DFT results

NiMnIn2O6 (space group P21/c) / Meep, on r²SCAN+U with the gap of HSE06 / wire-grid ER (248 nm) 26.8 dB / transmittance of the wire-grid polarizer at 248 nm 48 %
Sr8Bi4H2O (space group I4/mmm), gap: G0W0, wavelength: 248, period: 100, width: 30, height: 150 / Meep, on r²SCAN with the gap of G0W0 from r²SCAN / wire-grid ER (248 nm) 28.6 dB / transmittance of the wire-grid polarizer at 248 nm 45 %
Sr2Ca2Bi2O (space group I4/mmm) / Meep, on r²SCAN with the gap of HSE06 / wire-grid ER (248 nm) 32.7 dB / transmittance of the wire-grid polarizer at 248 nm 44 %
BiMoAsO6 (space group C2) / Meep, on r²SCAN with the gap of HSE06 / wire-grid ER (248 nm) 12.3 dB / transmittance of the wire-grid polarizer at 248 nm 65 %
KSr2BiO5 (space group Immm) / Meep, on r²SCAN with the gap of HSE06 / wire-grid ER (248 nm) 5.9 dB / transmittance of the wire-grid polarizer at 248 nm 70 %
brannerite-type magnesium metavanadate / Meep, on r²SCAN+U with the gap of HSE06 / wire-grid ER (248 nm) 34.8 dB / transmittance of the wire-grid polarizer at 248 nm 36 %